First-principles data

dissociative ionization of gas-phase SiCl2(NH2) by electron impact to give SiCl(NH2)⁺ + Cl + 2e⁻
functional: ωB97M-V//ωB97X-D3(BJ)
remark: not checked against measurements
thermochemical threshold energy at 0 K: 11.60 eV

gas-phase dissociative ionization e⁻ + InMe(PH3) → In(PH3)⁺ + CH3 + 2 e⁻
functional: ωB97M-V//ωB97X-D3(BJ)
remark: not checked against measurements
thermochemical threshold energy at 0 K: 7.49 eV

gas-phase ion-pair dissociation e⁻ + SiBrI2 → SiBrI⁺ + I⁻ + e⁻
functional: CCSD(T)//ωB97X-D3(BJ)
remark: not checked against measurements
thermochemical threshold energy at 0 K: 7.42 eV

the gas-phase dissociative electron attachment e⁻ + SiI(OMe)2 → SiI(OMe) + OCH3⁻
functional: B2GP-PLYP-D3(BJ)//ωB97X-D3(BJ)
remark: not checked against measurements
thermochemical threshold energy at 0 K: 1.48 eV

gas-phase DEA channel Se(NH2)2 + e⁻ → Se(NH2)⁻ + NH2
functional: PBE0-D3(BJ)//ωB97X-D3(BJ)
remark: not checked against measurements
thermochemical threshold energy at 0 K: 1.00 eV

process GeF2Cl(g) + e⁻ → GeFCl(g) + F⁺(g) + 2e⁻
functional: r2SCAN-D4//ωB97X-D3(BJ)
remark: not checked against measurements
thermochemical threshold energy at 0 K: 20.75 eV

the gas-phase dissociative electron attachment e⁻ + ICl → I⁻ + Cl
functional: r2SCAN-D4//ωB97X-D3(BJ)
remark: not checked against measurements
thermochemical threshold energy at 0 K: -0.90 eV

the gas-phase ion-pair formation e⁻ + SiCl2(NHMe2) → SiCl2⁻ + HNMe2⁺ + e⁻
functional: PBE0-D3(BJ)//ωB97X-D3(BJ)
remark: not checked against measurements
thermochemical threshold energy at 0 K: 7.99 eV